DFT results

Formula	Case	Functional	Remark	Mean density of states in a window of roughly ±0.4 eV centred on E_F [states/eV per atom]
cubic Laves phase HfZn2	substitutional niobium on the hafnium site, site fraction 1/8	BLYP	doubtful	0.880